We ran DFT-HSE06 on Bi₆WO₁₂ in R3̄ and found that its theoretical direct gap E_g^dir is 3.67 eV and its theoretical E_g^SOC is 2.82 eV.

When Sc₃Bi₂Te in Cmcm is calculated with r2SCAN+rVV10, the formation energy from the elements is -1.05 eV atom⁻¹.

We ran DFT-r2SCAN on Cu2HgSnSeS3 in Cm and found that its shear modulus G is 24 GPa and its Young's modulus (Y) is 64 GPa.

When Ti₁₆PtSi₃₁ in C2 is calculated with DFT-r2SCAN, the mean atomic volume is 14.1 A^3/atom.

We ran DFT-r2SCAN on Ti6O2N in P-31m and found that its calculated density is 5.08 g/cm^3, its E_compound − E_competing phases is 23 meV/atom, its cohesive energy (E_coh) is 6.07 eV atom⁻¹ and its density of states at the Fermi energy is 0.67 per eV per atom.

When Sr₃Ga₂ in C2/m is calculated with r2SCAN+rVV10, the theoretical E_gap is 0.00 eV.

We ran DFT-HSE06 on ordered In₀.₇₅Ga₀.₂₅Sb in P4̄3m and found that its formation energy from the elements is -0.22 eV atom⁻¹.

When pyrochlore Dy₂Zr₂O₇ is calculated with DFT-HSE06 (remark: 4f levels left out), the theoretical E_gap is 4.30 eV.

We ran DFT-HSE06 on CdSiAsP in I212121 and found that its theoretical direct gap E_g^dir is 1.86 eV, its theoretical E_g^SOC is 1.84 eV, its calculated density is 4.53 g/cm^3 and its E_compound − E_competing phases is 7 meV/atom.

We ran r2SCAN+rVV10 on SnSb₂Te₄ in R3̄m and found that its magnetic moment is 0.00 μ_B/atom.

We ran DFT-r2SCAN on a neutral nitrogen monovacancy in LiHf₃N₄ in Pm3̄m and found that its vacancy-induced change in total magnetic moment is 0.00 Bohr magnetons.

We ran an optimally tuned hybrid with spin-orbit coupling on Zn₅Al₂S₈ in I4̄m2 and found that its theoretical E_gap is 4.28 eV.